## BeMoO4 (space group I-4)
r²SCANh results
net magnetization: 0.0 Bohr magnetons per atom